Calculated properties

We ran r2SCAN+SOC on PbSnS2 (Amm2) (on the lattice of PbSnSe2) (remark: doubtful) and found that its directionally averaged hole effective mass (harmonic mean) is 0.329 mₑ. When C34H44 (P-1) (at 4.5 GPa) is calculated with rVV10 (remark: doubtful), the directionally averaged hole effective mass (harmonic mean) is 3.195 mₑ. We ran optB88-vdW on C₂₀H₁₇ClN₂O₄ (P1) (at 4 GPa) (remark: doubtful) and found that its directionally averaged hole effective mass (harmonic mean) is 2.572 mₑ. We ran LAK on In₃ScO₆ (R-3) (on the lattice of Y3ScO6) and found that its directionally averaged hole effective mass (harmonic mean) is 2.432 mₑ. When Na₂ZnSiS₄ (I-4) (at 2 GPa) is calculated with TASK, the directionally averaged hole effective mass (harmonic mean) is 0.855 mₑ. We ran mBJ on YIn₃AlN₅ (Imm2) (on the lattice of ScIn3AlN5) and found that its directionally averaged hole effective mass (harmonic mean) is 0.776 mₑ. When C₆H₈N₂O₂ (P2₁/c) (at 4 GPa) is calculated with r2SCAN+rVV10, the directionally averaged hole effective mass (harmonic mean) is 1.933 mₑ. When HfZr₂SiC₄ (P3m1) (at 2.5 GPa) is calculated with r2SCAN (remark: doubtful), the directionally averaged hole effective mass (harmonic mean) is 1.158 mₑ. We ran rVV10 on C2H6Se6 (P21/c) (-0.5% uniaxial strain along [010]) and found that its directionally averaged hole effective mass (harmonic mean) is 1.724 mₑ, its strain energy is 0.016 meV per atom and its σ_uniaxial (tensile > 0) is -0.051 GPa. When Al2NP (Cm) is calculated with optB88-vdW, the directionally averaged hole effective mass (harmonic mean) is 0.454 mₑ. We ran rVV10 on C₆H₄ClNO (P2₁) (+1% biaxial strain in the (100) plane) (remark: doubtful) and found that its directionally averaged hole effective mass (harmonic mean) is 2.314 mₑ. When Pb₃HgS₂Se₂ (R3m) is calculated with r2SCAN, the directionally averaged hole effective mass (harmonic mean) is 0.642 mₑ. When Rb₂CdTiO₄ (I-4) is calculated with LDA (remark: doubtful), the directionally averaged hole effective mass (harmonic mean) is 3.078 mₑ. When CaCu₂Se₂ (P-3m1) (on the lattice of CaCu2S2) is calculated with r2SCAN, the directionally averaged hole effective mass (harmonic mean) is 0.330 mₑ. When BeZn₃Se₄ (P-43m) (+3% uniaxial strain along [001]) is calculated with GLLB-SC, the directionally averaged hole effective mass (harmonic mean) is 0.361 mₑ. When Ba2AuN (R-3m) is calculated with r2SCAN (remark: doubtful), the directionally averaged hole effective mass (harmonic mean) is 0.545 mₑ. We ran HISS on C6N6O3 (P21) (at 2 GPa) (remark: doubtful) and found that its directionally averaged hole effective mass (harmonic mean) is 3.209 mₑ. When Sr3ZnO4 (Amm2) is calculated with vdW-DF3-opt2 (remark: doubtful), the directionally averaged hole effective mass (harmonic mean) is 3.706 mₑ. We ran rVV10 on InSnCrCl₆ (P3) (remark: doubtful) and found that its directionally averaged hole effective mass (harmonic mean) is 2.619 mₑ. We ran SCAN on HgMgSeTe (Pmn2₁) and found that its directionally averaged hole effective mass (harmonic mean) is 0.368 mₑ. We ran LDA on pyrochlore Sc₂Si₂O₇ (Fd-3m) and found that its directionally averaged hole effective mass (harmonic mean) is 1.395 mₑ. When Cu₃AgZn₂Si₂S₈ (C2) is calculated with PBEsol, the directionally averaged hole effective mass (harmonic mean) is 0.488 mₑ. We ran rVV10 on C₂H₈MgN₂O₄S₂ (P2₁/c) (at 8 GPa) (remark: doubtful) and found that its directionally averaged hole effective mass (harmonic mean) is 3.326 mₑ. When Ca4Nb2O9 (P63/m) is calculated with r2SCAN, the directionally averaged hole effective mass (harmonic mean) is 2.465 mₑ. We ran GLLB-SC on PbZn₃SSe₃ (Pmm2) (+1.5% uniaxial strain along [010], other dimensions held) and found that its directionally averaged hole effective mass (harmonic mean) is 0.764 mₑ. We ran revTPSS on ecandrewsite (ZnTiO₃) (-0.5% uniaxial strain along [0001]) (remark: doubtful) and found that its directionally averaged hole effective mass (harmonic mean) is 1.407 mₑ. We ran AK13 on ordered GaSe₀.₇₅S₀.₂₅ (P6₃mc) (at 1.5 GPa) and found that its directionally averaged hole effective mass (harmonic mean) is 0.501 mₑ. When ilmenite-type ZnSnO₃ (R-3) (-1% uniaxial strain along [0001]) is calculated with r2SCAN, the directionally averaged hole effective mass (harmonic mean) is 2.783 mₑ, the strain energy is 0.738 meV per atom and the σ_uniaxial (tensile > 0) is -1.886 GPa. When CO₂ (Pbcn) (at 4 GPa) is calculated with r2SCAN+D3(BJ) (remark: doubtful), the directionally averaged hole effective mass (harmonic mean) is 2.219 mₑ. When monoclinic ZnWO₄ (on the lattice of MnWO4) is calculated with WC (remark: doubtful), the directionally averaged hole effective mass (harmonic mean) is 1.988 mₑ. We ran TM on HfTiNi₂Si₂ (R3m) and found that its directionally averaged hole effective mass (harmonic mean) is 0.895 mₑ. When Rb2InGaAs2O (Cm) (at 4 GPa) is calculated with WC, the directionally averaged hole effective mass (harmonic mean) is 0.362 mₑ.